Calculated properties

According to PBEsol, Co₃NiBeB₃ [Pmc2₁, no. 26] has an atomic volume of 8 Å³/atom.
According to HSE06, KCu₂O₂ [Cmcm, no. 63] has an atomic volume of 15 Å³/atom.
At the PBE level, Cs₂CaVI₆ [Fm-3m, no. 225] shows an atomic volume of 43 Å³/atom.
According to r2SCAN, La₂Cd₃As₄ [P3m1, no. 156] has an atomic volume of 27 Å³/atom.